- C in Fmmm, sheet, 3 layers: LDA cleavage energy 0.14 J/m^2